Computed values

We ran r2SCAN+rVV10 on the etch step (*Si)3Si• + SF6(g) → (*Si)3SiF + SF5(g) (the dangling bond taking F from SF6) on Si(111) with one F on each top Si atom (periodic surface cell, 1.15 nm² in area) (remark: this method missed its lab check on barriers; semilocal DFT tends to lower or remove radicals' barriers) and found that its intrinsic activation energy (relative to the adsorbed reactant) is 0.44 eV, its transition-state energy vs. reactants at infinite separation is 0.22 eV, its reverse reaction barrier with the products still adsorbed is 1.74 eV and its effective barrier including desorption, defined as the largest rise from any state to a later state is 0.44 eV.

We ran rev-vdW-DF2//r2SCAN+rVV10 on the reaction C5H13O2Si* → C3H7* + C2H6O2Si* at a full inhibitor layer of trimethoxy(propyl)silane (bound by Si(nPr)(OMe)3 → SiC5H13O2* + CH3O*; 1.3 per nm²) on bare C54-TiSi2(001) (1.57 nm² cell) (remark: r2SCAN+rVV10 missed its lab check on layers' densities and losses; the slab has a lower form) and found that its activation energy is 1.76 eV.

When the reaction AlMe3 → C3H8Al* + H* (by C-H scission; AlMe3 = trimethylaluminium) on Cu2O(100) surface bearing 5.6 bridging OH groups per nm², representing the native oxide of copper (1.43 nm² of surface per supercell) is calculated with optB88-vdW//r2SCAN+rVV10 (remark: r2SCAN+rVV10 missed its lab check on barriers; a lower path may exist), the E_a from the adsorbed state is 1.47 eV and the E_TS − E(separated reactants) is 0.17 eV.

When the reaction O-H* + Si2Cl6 → O-Si(SiCl3)Cl2* + HCl (first ligand exchange; SiCl3 = trichlorosilyl) on amorphous SiO2 with 4.1 OH/nm² (slab model with a 1.45 nm² lateral cell) is calculated with rev-vdW-DF2//r2SCAN+rVV10 (remark: r2SCAN+rVV10 missed its lab check on barriers; one patch of a glass that a learned potential made), the activation barrier from the adsorbed state is 0.84 eV, the saddle-point energy relative to the separated reactants is 0.14 eV, the reverse activation barrier measured from the adsorbed final state is 1.00 eV and the energetic span of the reaction path, desorption included (largest rise from any state to a later one) is 0.84 eV.

When the etch step (*Ge)2(*GeH)SiH + Cl2(g) → (*Ge)2SiHCl + *GeHCl (Cl2 breaking the Si-Ge dimer bond) on Si0.5Ge0.5(100)(2×1) with one H per dimer atom (initial bond lengths at one Si site: Si–H 1.49 Å, Si–Ge 2.38, 2.39, 2.44 Å, cell area 1.22 nm²) is calculated with HSE06-D3(BJ)//r2SCAN+rVV10 (remark: r2SCAN+rVV10 missed its lab check on barriers; a lower path may exist; one random arrangement of the alloy), the intrinsic activation energy (relative to the adsorbed reactant) is 0.48 eV, the transition-state energy vs. reactants at infinite separation is 0.24 eV, the activation barrier in the reverse direction is 3.44 eV and the overall barrier (largest rise from any state to a later one) is 0.48 eV.

When the reaction Hf(NO3)4 → HfN4O12* (with its ring open) at a full inhibitor layer of butanethiol (bound by BuSH → C4H9S* + ½ H2; 5.7 per nm²) on bare Ru(0001) surface (1.57 nm² of surface per supercell) is calculated with r2SCAN+rVV10 (remark: not checked against measurements; an unconfirmed saddle; the adsorbed precursor is ionized, so this holds only at about one per cell; the inhibitors move aside, over an unknown barrier), the E_a from the adsorbed state is 2.38 eV.

We ran rev-vdW-DF2//r2SCAN+rVV10 on the reaction MoO2Cl2 → MoO2Cl* + Cl* (dissociative adsorption) on bare anatase TiO2(101) (1.16 nm² cell) (remark: r2SCAN+rVV10 missed its lab check on barriers; a lower path may exist) and found that its activation barrier from the adsorbed state is 0.14 eV, its saddle-point energy relative to the separated reactants is -0.92 eV, its ΔE‡_rev is 0.48 eV and its overall energy barrier (largest rise from any state to a later one) is 0.14 eV.

We ran rev-vdW-DF2//r2SCAN+rVV10 on the reaction H2(g) + CH3* → H* + CH4(g) (exchange with a surface group; the molecule's H atom bonds to the surface group's C atom, and the rest of the molecule stays on the surface) at a surface Ga atom on H-terminated GaN(0001) apart from the reaction site (H on 3 of every 4 surface atoms, including a neighbouring Ga, 1.05 nm² slab cell) (remark: not checked against measurements) and found that its activation barrier from the adsorbed state is 0.90 eV, its saddle-point energy relative to the separated reactants is 0.73 eV, its reverse activation barrier measured from the adsorbed final state is 1.13 eV and its energetic span of the reaction path, desorption included (largest rise from any state to a later one) is 0.90 eV.

When the reaction Si-O + H2O → Si-OH + H-O of one molecule with one Si-O bond in glassy Al2SiO5 (one site chosen for a low-lying TS, bond length 1.61 Å, attacked Si neighbors: 4 O, leaving O neighbors: 1 Si + 1 Al, Si–O–Al angle: 122°) is calculated with r2SCAN on r2SCAN+rVV10 geometries (remark: barely checked against measurements; a learned potential made the glass; other bonds change too; probably about 0.2 eV too low, to judge by coupled cluster on molecules; the search is unsure in glasses with a metal; includes the molecule's move from another atom, where it may react more easily; the attacked bond doesn't fully break), the E_act with respect to the molecule's most favorable state next to the bond is 0.31 eV.

When the reaction RuCp2 → Ru(C5H5)* + C5H5* (RuCp2 = bis(cyclopentadienyl)ruthenium) on bare Mo(110) surface (1.12 nm² of surface per supercell) is calculated with optB88-vdW//r2SCAN+rVV10 (remark: r2SCAN+rVV10 missed its lab check on barriers; a higher saddle may lie on the way; crowded by its periodic images; the adsorbed molecule has a nearly broken bond), the E_a from the adsorbed state is 1.01 eV.

We ran HSE06-D3(BJ)//r2SCAN+rVV10 on the reaction BCl3(g) + H* → BCl2* + HCl(g) (exchange with a surface group; the two bonds swap partners) at a surface Ge atom on H-covered Ge(111) (1.25 nm² cell) (remark: not checked against measurements) and found that its activation barrier from the adsorbed state is 1.39 eV, its saddle-point energy relative to the separated reactants is 1.04 eV, its reverse activation barrier measured from the adsorbed final state is 0.85 eV and its energetic span of the reaction path, desorption included (largest rise from any state to a later one) is 1.39 eV.

When the reaction N-H* + SiMe3Cl → N-SiMe3* + HCl (SiMe3Cl = chlorotrimethylsilane) on amorphous Si3N4 with 4.3 NH2 and 4.3 NH per nm² (1.16 nm² cell) is calculated with optB88-vdW//r2SCAN+rVV10 (remark: r2SCAN+rVV10 missed its lab check on barriers; its edge-sharing tetrahedra may be unusually reactive; one patch of a glass that a learned potential made; the slab has a lower form), the E_a from the adsorbed state is 0.92 eV and the E_TS − E(separated reactants) is 0.25 eV.

When the reaction O-H* + Hf(OtBu)4 → O-Hf(OtBu)3* + tBuOH (Hf(OtBu)4 = tetrakis(tert-butoxo)hafnium) at a full inhibitor layer of acetylacetone (enol) (bound by Hacac + OH* → C5H7O2* + H2O; 3.3 per nm²) on amorphous HfO2 with 6.7 OH/nm² (1.19 nm² of surface per supercell) is calculated with rev-vdW-DF2//r2SCAN+rVV10 (remark: not checked against measurements; crowded by its periodic images; from a constrained structure, not a true saddle; one patch of a glass that a learned potential made), the E_a from the adsorbed state is 4.48 eV.

We ran RPBE//r2SCAN+rVV10 on the etch step *Ir + *Cl → IrCl(g) (the Ir is an adatom, and takes Cl from the terrace) on Ir(111) with 1.0 Cl per nm² on its terrace (1.02 nm² cell) (remark: not checked against measurements; its electronic state is in doubt; the saddle may be that of another motion) and found that its activation barrier is 0.04 eV and its reverse reaction barrier with the products still adsorbed is 0.55 eV.